* RuO4* → RuO3* + O* on Ru(0001) precovered with 11.8 Si/nm², supercell area of 1.02 nm²: harmonic transition-state theory on r2SCAN+rVV10//rev-vdW-DF2 (remark: the same calculation in rev-vdW-DF2 missed its lab check on clean surfaces' barriers; the layer has a lower arrangement that the search missed; the barrier may be too high, as the path starts above the reactants' lowest state; the saddle has no imaginary mode on a rigid slab; the surface itself rearranges; the layer rearranges into a lower form than its reference; may be too fast, as any rise to the separated fragments isn't counted) log10 of the reaction probability per collision from the gas (300 °C) 0.0
* reaction Rh(cod)(Cp)* → Rh(cyclo[CH2CH2CHCHCH2CHCHCH])(Cp)* + H* on Rh(111) precovered with 5.1 H per nm², 1.57 nm² cell, cod: 1,5-cyclooctadiene: harmonic transition-state theory on r2SCAN+rVV10//rev-vdW-DF2 (remark: the same calculation in rev-vdW-DF2 missed its lab check on clean surfaces' barriers; any barrier to entering the layer is left out; the slab's lower magnetic state isn't used; may be too fast, as any rise to the separated fragments isn't counted) log10 of the reaction probability per collision from the gas (300 °C, if the layer doesn't block it) 0.0
* CH3OH* → CH2OH* + H* on Mo(110) precovered with 6.2 Br/nm², supercell area of 1.12 nm²: harmonic transition-state theory on rev-vdW-DF2 (remark: this method missed its lab check on clean surfaces' barriers; any barrier to entering the layer is left out) log10 of the reaction probability per collision from the gas (300 °C, if the layer doesn't block it) -5.5